Computed values

ordered Ga$_{0.125}$Al$_{0.875}$N (Cmmm, no. 65), (001) in-plane biaxial strain of -1% / DFT-HSE06 / calculated lowest direct bandgap 5.306 eV
Na2SnBr4 (Cmmm) / MS1 / calculated lowest direct bandgap 3.147 eV
RbCaCO$_3$F (P-6m2, no. 187), in the unit cell of RbSrCO$_3$F / DFT-HSE06 / calculated lowest direct bandgap 5.766 eV
InGa$_3$PSb$_3$ (P3m1, no. 156), +2% strain applied along the [0001] axis / HSE12+SOC / calculated lowest direct bandgap 0.262 eV / strain energy E$_s$ 4.103 meV per atom / tension-positive uniaxial stress 2.324 GPa
PbBrI (R-3m, no. 166), (0001) plane strained biaxially by +2%, remaining dimensions unchanged / HSE06+D3 / calculated lowest direct bandgap 3.097 eV / strain energy E$_s$ 3.156 meV per atom / mean in-plane normal stress in the tension-positive convention 0.642 GPa
BaLaCuS2Se (Cmcm) / DD-PBE0 / calculated lowest direct bandgap 2.519 eV
SnPAsO$_6$ (P312, no. 149) / HISS / calculated lowest direct bandgap 4.763 eV / hole eff. mass (directional harmonic avg.) 0.527 mₑ / isotropic shear modulus μ (Hill approximation) 71.41 GPa / Hill Young's modulus E$_H$ 185.9 GPa / stiffness matrix element C11 361.1 GPa / stiffness matrix element C12 138.1 GPa
CaZnSi$_2$N$_4$ (I-4, no. 82) / PBEsol+D3 / calculated lowest direct bandgap 3.064 eV